Calculated properties

With LDA, we obtain for NbCaO<sub>2</sub>S (P4/mmm) a C33 of 240.7 GPa, a C44 of 17.75 GPa and a ν<sub>H</sub> of 0.331.
With PBE+D3(BJ), we obtain for In4TeSeS2 (P3m1, trigonal) a C33 of 37.23 GPa and a C44 of 10.06 GPa.